DFT results

Compound; Symmetry; System; Theory; Remark; Result
Zr₂AlC MAX phase; -; B(C), 1-in-8 replacement; GGA-PBE; -; D(E) averaged from about 0.4 eV below to about 0.4 eV above E_F 0.442 states/eV per atom
Ga3P2As; P3m1; -; MS2; doubtful: it includes the strain energy of another functional's geometry; enthalpy of formation -0.36 eV atom⁻¹